Computed values

DFT-r2SCAN run on Cs3PdSb (space group Cmcm) finished: volume = 46 Å³ per atom
DFT-r2SCAN run on Li2TlAgF6 (space group R-3) finished: magnetic moment = 0.0 μB per atom
PBE force theorem, Monte Carlo run on Fe3Rh (space group Fm-3m), transition: Curie finished: Curie temperature by the force theorem = 1393 K
DFT-r2SCAN run on F4GaRb (space group I41/a) finished: density = 3.66 g/cm³, cohesive energy = 4.14 eV/atom
r²SCAN+rVV10 run on CrCsSe2 (space group R-3m) finished: volume = 26 Å³ per atom
DFT-r2SCAN run on LiScSi (space group P-62m) finished: magnetic moment = 0.0 μB per atom
DFT-r2SCAN run on AgO8P2Zn2 (space group Pmna) finished: calculated least direct gap = 0.72 eV
DFT-PBE run on TbAgZn (space group Pnma) finished: shear modulus = 17.5 GPa, Young's modulus = 48 GPa